Computed values

According to DFT-PBEsol, H1 O1 Sc1 Se1 (space group P21/m, monoclinic) has a mean atomic volume of 13.9 Å3/atom.

According to DFT (r2SCAN), intermetallic CuSnBi (space group P63mc, hexagonal) (at 2 GPa) has a mean atomic volume of 23.9 Å3/atom.